Compound	Symmetry	Functional	Result
Sr₄Cu₃Mn₂O₄S₄	Ibam, orthorhombic	DFT (r2SCAN)	⟨q_Bader⟩(Sr) 1.53 e; ⟨q_Bader⟩(Cu) 0.41 e; ⟨q_Bader⟩(Mn) 1.52 e; ⟨q_Bader⟩(O) -1.39 e; ⟨q_Bader⟩(S) -1.21 e
Na₂GaBS₄	I4̄, tetragonal	DFT (r2SCAN)	⟨q_Bader⟩(Na) 0.86 e; ⟨q_Bader⟩(Ga) 1.29 e; ⟨q_Bader⟩(B) 1.63 e; ⟨q_Bader⟩(S) -1.16 e
carbon dioxide-I	-	r2SCAN+rVV10	⟨q_Bader⟩(C) 2.39 e; ⟨q_Bader⟩(O) -1.20 e
In2AlF9	P321	DFT (r2SCAN)	⟨q_Bader⟩(In) 2.28 e; ⟨q_Bader⟩(Al) 2.65 e; ⟨q_Bader⟩(F) -0.80 e
Y₃Zn₂In₄	C2/m, monoclinic	DFT (r2SCAN)	⟨q_Bader⟩(Y) 1.50 e; ⟨q_Bader⟩(Zn) -0.54 e; ⟨q_Bader⟩(In) -0.85 e
Ba₂Ir₂Sn₂B	C2/m, monoclinic	DFT (r2SCAN)	⟨q_Bader⟩(Ba) 1.30 e; ⟨q_Bader⟩(Ir) -1.37 e; ⟨q_Bader⟩(Sn) -0.07 e; ⟨q_Bader⟩(B) 0.28 e
Cr2P3	C2/m	DFT (r2SCAN)	⟨q_Bader⟩(Cr) 0.99 e; ⟨q_Bader⟩(P) -0.66 e
V2Ni9Ag	P4/mmm	DFT (r2SCAN)	⟨q_Bader⟩(V) 1.16 e; ⟨q_Bader⟩(Ni) -0.24 e; ⟨q_Bader⟩(Ag) -0.17 e
La₃Ag₂Sn₄	C2/m, monoclinic	DFT (r2SCAN)	⟨q_Bader⟩(La) 1.42 e; ⟨q_Bader⟩(Ag) -0.54 e; ⟨q_Bader⟩(Sn) -0.79 e
Li₄VI₆F	Cm, monoclinic	r2SCAN+U+rVV10	⟨q_Bader⟩(Li) 0.91 e; ⟨q_Bader⟩(V) 1.45 e; ⟨q_Bader⟩(I) -0.69 e; ⟨q_Bader⟩(F) -0.96 e
K3MoCl6	P21/c	r2SCAN+U+rVV10	⟨q_Bader⟩(K) 0.87 e; ⟨q_Bader⟩(Mo) 1.75 e; ⟨q_Bader⟩(Cl) -0.73 e
TiVMoPt	F4̄3m, cubic	DFT (r2SCAN)	⟨q_Bader⟩(Ti) 1.41 e; ⟨q_Bader⟩(V) 1.01 e; ⟨q_Bader⟩(Mo) -0.40 e; ⟨q_Bader⟩(Pt) -2.01 e
C₁₄H₁₀ClNO₆	P1̄, triclinic	r2SCAN+rVV10	⟨q_Bader⟩(C) 0.42 e; ⟨q_Bader⟩(H) 0.31 e; ⟨q_Bader⟩(O) -1.22 e; ⟨q_Bader⟩(N) -1.33 e; ⟨q_Bader⟩(Cl) -0.24 e
AgBi2RuO8	Cmmm	DFT (r2SCAN)	⟨q_Bader⟩(Ag) 1.13 e; ⟨q_Bader⟩(Bi) 2.41 e; ⟨q_Bader⟩(Ru) 2.13 e; ⟨q_Bader⟩(O) -1.01 e
C₁₀H₁₀Cl₄N₆Zn	Cmc2₁, orthorhombic	r2SCAN+rVV10	⟨q_Bader⟩(Zn) 1.15 e; ⟨q_Bader⟩(C) 0.71 e; ⟨q_Bader⟩(N) -1.33 e; ⟨q_Bader⟩(H) 0.25 e; ⟨q_Bader⟩(Cl) -0.70 e
Li₂Pb₃ThTe₆	C2/m, monoclinic	r2SCAN+rVV10	⟨q_Bader⟩(Li) 0.91 e; ⟨q_Bader⟩(Pb) 0.80 e; ⟨q_Bader⟩(Th) 2.02 e; ⟨q_Bader⟩(Te) -1.04 e
W₂Ru₅Ir	I4/mmm, tetragonal	DFT (r2SCAN)	⟨q_Bader⟩(W) 1.01 e; ⟨q_Bader⟩(Ru) -0.25 e; ⟨q_Bader⟩(Ir) -0.79 e
MnPd₅Pt₂	Pbam, orthorhombic	DFT (r2SCAN)	⟨q_Bader⟩(Mn) 1.04 e; ⟨q_Bader⟩(Pd) -0.05 e; ⟨q_Bader⟩(Pt) -0.41 e
Y₂Au₃Ga₆	P6̄2m, hexagonal	DFT (r2SCAN)	⟨q_Bader⟩(Y) 1.82 e; ⟨q_Bader⟩(Au) -1.51 e; ⟨q_Bader⟩(Ga) 0.15 e
Sr₃HfRuO₇	I4mm, tetragonal	DFT (r2SCAN)	⟨q_Bader⟩(Sr) 1.62 e; ⟨q_Bader⟩(Hf) 2.66 e; ⟨q_Bader⟩(Ru) 1.82 e; ⟨q_Bader⟩(O) -1.33 e
Sc₄GaSiN₂	P6̄m2, hexagonal	DFT (r2SCAN)	⟨q_Bader⟩(Sc) 1.63 e; ⟨q_Bader⟩(Ga) -1.26 e; ⟨q_Bader⟩(Si) -1.31 e; ⟨q_Bader⟩(N) -1.98 e
Sc₂NbSi₂	P4/mbm, tetragonal	DFT (r2SCAN)	⟨q_Bader⟩(Sc) 1.50 e; ⟨q_Bader⟩(Nb) 0.15 e; ⟨q_Bader⟩(Si) -1.57 e
NbNi₄As₂	P4₂/mnm, tetragonal	DFT (r2SCAN)	⟨q_Bader⟩(Nb) 1.30 e; ⟨q_Bader⟩(Ni) -0.04 e; ⟨q_Bader⟩(As) -0.57 e
CsCdCrCl6	P312	r2SCAN+U+rVV10	⟨q_Bader⟩(Cs) 0.90 e; ⟨q_Bader⟩(Cd) 1.23 e; ⟨q_Bader⟩(Cr) 1.68 e; ⟨q_Bader⟩(Cl) -0.63 e